First-principles data

formula & case & theory & remark & initial-state ΔBE(O 1s) vs. the O mean in the defect-free film [eV] & ΔEB(O 1s, initial state) with respect to the same site in the defect-free cell [eV] \\
\hline
low-density a-InGaZnO4 (ρ = 5.53 g/cm³) & O atom (bonded to 2 In and 2 Ga; 3.86 Å from the defect) at an O vacancy (charge 0; the missing O was bonded to 2 In, 1 Ga and 1 Zn; nearest metals Ga at 1.4 Å, Zn at 1.6 Å, In at 2.5 Å, In at 2.9 Å and Ga at 3.1 Å) & r²SCAN & not checked against measurements; a learned potential made the glass; with the core hole its sign may differ & 0.06 & -0.01 \\